Simulation summary

Q: What does AMSET without the carriers' screening of phonons (r2SCAN's bands fitted to HSE06's, with spin-orbit coupling) give for TlCsTe5 in No. 63?
A: The relative contribution of polar optical phonons to electron scattering in the pure crystal at 600 K is 96 %, the thermoelectric power factor (PF) anisotropy ratio, best/worst axis, with electron doping optimised for the best axis (AMSET, T = 600 K) is 8.3, the AMSET-calculated best-axis power factor (PF) at 600 K, maximized over electron concentration is 41.6 μW/(cm K²), the σ (AMSET, ne = 10¹⁹ cm⁻³, T = 600 K) is 28 S/cm and the μn from AMSET at 600 K and 10¹⁹ electrons/cm³ is 18 cm² V⁻¹ s⁻¹.

Q: What does r2SCAN with the gap of HSE06, with independent particles give for TiLi4O4 in No. 63?
A: The k_film(633 nm) is 0.00 and the film RI at 633 nm is 1.80.

Q: What does hybrid DFT (HSE06) give for Sm3MnAlS7 in P63 (remark: 4f levels left out)?
A: The calculated minimum direct band gap is 2.96 eV.

Task: estimate the Boltzmann equation in r2SCAN, with Ge's mass set to 28.1 result for Al2MgGeN4 in No. 31 (temperature: 300, mass of: Ge, mass: 28.1).
Answer: directionally averaged κL at room temperature from the r2SCAN phonon BTE with one element's mass altered 118.96 W/(m K), lattice thermal conductivity along the most conductive direction at room temperature (BTE, r2SCAN, atomic mass of one element changed) 124.00 W/(m K), smallest principal component of the lattice thermal conductivity tensor at room temperature from the Boltzmann transport equation with r²SCAN and a modified mass for one element 114.87 W/(m K), κL,max/κL,min at room temperature (r²SCAN, BTE, mass of one element modified) 1.08, isotopically pure average lattice thermal conductivity at room temperature (r2SCAN, BTE, one element's mass changed) 126.17 W/(m K) and mean relative phonon linewidth at room temperature (BTE, r2SCAN, one element's mass changed) 0.27 %